First-principles data

Ni7AlSb2P2 (I4/mmm, No. 139)
functional: DFT-r2SCAN
Drude plasma frequency: 4.28 eV
root mean square (RMS) electron velocity on the Fermi surface: 6.25 ×10⁵ m/s
λ × ρ0: 17.7 ×10⁻¹⁶ Ω m²
minimum unscreened plasma frequency: 2.26 eV
largest principal value of ωp: 5.00 eV
resistivity scaling figure of merit ρλ for the best axis: 13.3 ×10⁻¹⁶ Ω m²

SrPa4O10 (I4/mmm, No. 139)
functional: DFT-r2SCAN
Drude plasma frequency: 1.08 eV
root mean square (RMS) electron velocity on the Fermi surface: 1.40 ×10⁵ m/s
λ × ρ0: 63.8 ×10⁻¹⁶ Ω m²
minimum unscreened plasma frequency: 0.49 eV
largest principal value of ωp: 1.28 eV
resistivity scaling figure of merit ρλ for the best axis: 46.0 ×10⁻¹⁶ Ω m²

SrMg4AgZn2 (R-3m, No. 166)
functional: DFT-r2SCAN
Drude plasma frequency: 5.41 eV
root mean square (RMS) electron velocity on the Fermi surface: 8.10 ×10⁵ m/s
λ × ρ0: 14.4 ×10⁻¹⁶ Ω m²
minimum unscreened plasma frequency: 3.44 eV
largest principal value of ωp: 6.17 eV
resistivity scaling figure of merit ρλ for the best axis: 11.7 ×10⁻¹⁶ Ω m²

Sc2Ir3Al9 (Cmcm, No. 63)
functional: DFT-r2SCAN
Drude plasma frequency: 3.38 eV
root mean square (RMS) electron velocity on the Fermi surface: 4.59 ×10⁵ m/s
λ × ρ0: 21.2 ×10⁻¹⁶ Ω m²
minimum unscreened plasma frequency: 2.47 eV
largest principal value of ωp: 3.82 eV
resistivity scaling figure of merit ρλ for the best axis: 17.0 ×10⁻¹⁶ Ω m²